Ti3Po2O10 (C2/c, no. 15) by r2SCAN -> density 6.72 g/cc, formation energy ΔEcp relative to the most competing phases 7 meV atom⁻¹, cohesive energy 5.54 eV per atom
CdCu2GeTe2Se2 (C2, no. 5) by r2SCAN with independent particles and HSE06's gap -> variation of the optical absorption onset with polarisation 0.12 eV, independent-particle electronic dielectric constant 10.09, photovoltaic efficiency limit for an absorber thickness of 500 nm 28.8 %, α at λ = 589 nm 22.98 per μm